Simulation summary

CsK2Cu3As2 in R-3m, no. 166, at 8 gigapascals; PET-OMat-S (machine-learned potential); volume: 21.8 Å³/atom